Calculated properties

CsCuZrSe₂S(130) surface (Cmcm)
functional: r²SCAN
surface energy per unit area: 0.3 J/m²

tetragonal SiS₂(112) surface (I4̄2d)
functional: r²SCAN
surface energy per unit area: 0.7 J/m²

eta-Hf3N2 (R-3m), (01-15) surface
functional: r²SCAN
surface energy per unit area: 1.8 J/m²

W₆Fe₆C(100) surface (Fd3̄m)
functional: r²SCAN
surface energy per unit area: 2.8 J/m²

AlW(PO₄)₃(101̄1) surface (R3̄)
functional: r²SCAN
surface energy per unit area: 1.1 J/m²

RbBO₂(123̄2) surface (R3̄c)
functional: r²SCAN
surface energy per unit area: 0.4 J/m²

Hf₂Os₄AlSb(211) surface (P4/mmm)
functional: r²SCAN
remark: may be polar
surface energy per unit area: 2.7 J/m²

Pd₂Sc₂Se₃(0001) surface (R3̄m)
functional: r²SCAN
surface energy per unit area: 0.5 J/m²

cubic ZrOS(201) surface
functional: r²SCAN
surface energy per unit area: 1.1 J/m²

LiLu₂CuSe₄(001) surface (P2/m)
functional: r2SCAN+rVV10
surface energy per unit area: 0.4 J/m²

Na₁₄Li(201) surface (P4₂/mnm)
functional: r²SCAN
remark: perhaps lowered by a distortion
surface energy per unit area: 0.2 J/m²

BaLa₂Ir₂H₁₂Te(112̄) surface (C2/m)
functional: r²SCAN
remark: perhaps lowered by a distortion
surface energy per unit area: 0.5 J/m²

AlTaN2 (P3m1), (01-11) surface
functional: r²SCAN
surface energy per unit area: 2.1 J/m²

VS (P63/mmc), (110) surface
functional: r²SCAN
surface energy per unit area: 1.2 J/m²

defect chalcopyrite CdIn₂Te₄(100) surface
functional: r2SCAN+rVV10
surface energy per unit area: 0.5 J/m²

Ir₄BeB₂P(001) surface (I4/mcm)
functional: GGA-PBEsol
surface energy per unit area: 1.2 J/m²